Simulation summary

A (001)-oriented surface of Zr<sub>2</sub>Pd<sub>2</sub>Au (Cmcm) (9.7 Å thick film) was studied in BEEF-vdW, where its work function equals 4.18 eV. Within r2SCAN, a (11-20)-oriented surface of PdNiAuIn<sub>2</sub> (P3m1) (8.7 Å thick film) is found to have a work function of 4.43 eV.